Simulation summary

formula; theory; remark; result
Ti0.51Ba0.49O1.51 glass; r2SCAN+rVV10; "a learned potential made the glass; this method failed its lab check; its conductivities tend to be low"; "thermal conductivity (Allen-Feldman, 100 K) 0.323 W/mK; thermal conductivity (Allen-Feldman, 150 K) 0.409 W/mK; thermal conductivity (Allen-Feldman, 200 K) 0.469 W/mK; thermal conductivity (Allen-Feldman, 250 K) 0.512 W/mK; thermal conductivity (Allen-Feldman, 400 K) 0.584 W/mK; thermal conductivity (Allen-Feldman, 500 K) 0.607 W/mK"
Ge0.17Te0.83 glass; r2SCAN+rVV10; "a learned potential made the glass; this method failed its lab check; its conductivities tend to be low"; thermal conductivity (Allen-Feldman, 600 K) 0.128 W/mK
silicon aluminum oxynitride glass (Al/(Si+Al) = 0.37, N/(N+O) = 0.19); r2SCAN+rVV10; "a learned potential made the glass; this method failed its lab check; its conductivities tend to be low"; "thermal conductivity (Allen-Feldman, 100 K) 0.464 W/mK; thermal conductivity (Allen-Feldman, 150 K) 0.695 W/mK; thermal conductivity (Allen-Feldman, 200 K) 0.864 W/mK; thermal conductivity (Allen-Feldman, 250 K) 0.987 W/mK; thermal conductivity (Allen-Feldman, 400 K) 1.20 W/mK; thermal conductivity (Allen-Feldman, 500 K) 1.28 W/mK"
Si–C–N glass (33 at.% Si, 55 at.% C and 12 at.% N, mass density 2.682 g cm⁻³); r2SCAN+rVV10; "a learned potential made the glass; this method failed its lab check; its conductivities tend to be low"; "thermal conductivity (Allen-Feldman, 100 K) 0.466 W/mK; thermal conductivity (Allen-Feldman, 150 K) 0.753 W/mK; thermal conductivity (Allen-Feldman, 200 K) 0.965 W/mK; thermal conductivity (Allen-Feldman, 250 K) 1.11 W/mK; thermal conductivity (Allen-Feldman, 400 K) 1.35 W/mK; thermal conductivity (Allen-Feldman, 500 K) 1.43 W/mK"
In0.54Sn0.4Si0.06O1.73 glass; r2SCAN+rVV10; "a learned potential made the glass; this method failed its lab check; its conductivities tend to be low"; "thermal conductivity (Allen-Feldman, 100 K) 0.432 W/mK; thermal conductivity (Allen-Feldman, 150 K) 0.568 W/mK; thermal conductivity (Allen-Feldman, 200 K) 0.661 W/mK; thermal conductivity (Allen-Feldman, 250 K) 0.725 W/mK; thermal conductivity (Allen-Feldman, 400 K) 0.824 W/mK; thermal conductivity (Allen-Feldman, 500 K) 0.853 W/mK"
Ge0.48Se0.05S0.47 glass; r2SCAN+rVV10; "a learned potential made the glass; this method failed its lab check; its conductivities tend to be low"; "thermal conductivity (Allen-Feldman, 100 K) 0.201 W/mK; thermal conductivity (Allen-Feldman, 150 K) 0.224 W/mK; thermal conductivity (Allen-Feldman, 200 K) 0.236 W/mK; thermal conductivity (Allen-Feldman, 250 K) 0.242 W/mK; thermal conductivity (Allen-Feldman, 400 K) 0.250 W/mK; thermal conductivity (Allen-Feldman, 500 K) 0.252 W/mK"
As0.27S0.73 glass; r2SCAN+rVV10; "a learned potential made the glass; this method failed its lab check; its conductivities tend to be low"; "thermal conductivity (Allen-Feldman, 100 K) 0.150 W/mK; thermal conductivity (Allen-Feldman, 150 K) 0.163 W/mK; thermal conductivity (Allen-Feldman, 200 K) 0.169 W/mK; thermal conductivity (Allen-Feldman, 250 K) 0.173 W/mK; thermal conductivity (Allen-Feldman, 400 K) 0.177 W/mK; thermal conductivity (Allen-Feldman, 500 K) 0.178 W/mK"
Hf0.66Al0.23Mg0.11O1.775 glass; r2SCAN+rVV10; "a learned potential made the glass; this method failed its lab check; its conductivities tend to be low"; thermal conductivity (Allen-Feldman, 600 K) 1.05 W/mK
Si–B glass (91 at.% Si and 9 at.% B, mass density 2.336 g cm⁻³); r2SCAN+rVV10; "a learned potential made the glass; this method failed its lab check; its conductivities tend to be low"; thermal conductivity (Allen-Feldman, 600 K) 0.860 W/mK
amorphous Zn19Te81 oxide; r2SCAN+rVV10; "a learned potential made the glass; this method failed its lab check; its conductivities tend to be low"; thermal conductivity (Allen-Feldman, 600 K) 0.581 W/mK
hafnium lanthanum oxynitride glass (La/(Hf+La) = 0.07, N/(N+O) = 0.35); r2SCAN+rVV10; "a learned potential made the glass; this method failed its lab check; its conductivities tend to be low"; thermal conductivity (Allen-Feldman, 600 K) 0.956 W/mK
La0.63Ti0.37O1.685 glass; r2SCAN+rVV10; "a learned potential made the glass; this method failed its lab check; its conductivities tend to be low"; "thermal conductivity (Allen-Feldman, 100 K) 0.413 W/mK; thermal conductivity (Allen-Feldman, 150 K) 0.555 W/mK; thermal conductivity (Allen-Feldman, 200 K) 0.655 W/mK; thermal conductivity (Allen-Feldman, 250 K) 0.724 W/mK; thermal conductivity (Allen-Feldman, 400 K) 0.833 W/mK; thermal conductivity (Allen-Feldman, 500 K) 0.866 W/mK"